With DFT-r2SCAN, we obtain for the (041) surface plane of Cr3B2 (Cmmm, no. 65) (no spin) a surface energy γ of 3.39 J/m².

Calculations on HfAgF6 (C2/m, no. 12) with DFT-HSE06 yield a theoretical band-gap energy of 2.87 eV.

Calculations on Nd3AsTe3 (I4132, no. 214) with r2SCAN+rVV10 yield a bulk modulus of 43 GPa.

With DFT-r2SCAN, we obtain for the (110) surface plane of GaCu2Ca2 (Immm, no. 71) an electron work function of 2.53 eV.

Calculations on Ca2As2O7 (Fd-3m, no. 227) with DFT-r2SCAN yield a volume of 10.8 Å³/atom.

Calculations on Ni12Pd4B (Cmcm) with DFT-r2SCAN (remark: the magnetic order is undecided) yield a maximum local moment m_max of 0.93 Bohr magnetons, a μ0M of 0.00 T, a magnitude of the spin polarization at the Fermi level of 0.00 % and an E(lowest non-FM order) − E(FM) of -1 meV per magnetic atom.

Calculations on Hf3ScCuGe4Se12 (R3m, no. 160) with r2SCAN+D4 yield a formation energy of -0.98 eV per atom.

With RPBE, we obtain for the (100) surface plane of Mo2Ta2KSi8N16 (Amm2, no. 38) a H2O adsorption energy using the revised PBE functional of Hammer, Hansen and Nørskov of -0.75 eV.